Simulation summary

At the r2SCAN+rVV10 level, Pm-3m HfIr3(100) on P21/m Y2S3(10-1) (remark: this method failed a lab check: work of separation) shows an ideal work of separation of 2.23 J m-2. According to r2SCAN+rVV10 with HSE06 band edges, orthorhombic CaSO$_{4}$(100) covered by orthorhombic Ag$_{2}$GeS$_{3}$(100) has a barrier height for holes going from the film to the substrate of 2.84 eV and a barrier height for electrons going from the substrate to the film of -3.76 eV.